Calculated properties

Within DFT-PBEsol, an N vacancy in a stack of monoclinic HfO2(010) between TiN(001) electrodes with 3.7 more O per nm² (at interface 1 in the electrode's terminating plane, bound to 5 Ti, defect density 9.4×10¹³ per cm²) (remark: one site in one model; only its sign was checked against measurements) is found to have a shift in electron barrier height (positive if the EWF increases) of 0.06 eV.